DFT results

| Compound | Space group | Functional | net spin moment [μ_B/atom] |
|---|---|---|---|
| ZnTe | P42/mnm, No. 136 | r2SCAN+rVV10 | 0.00 |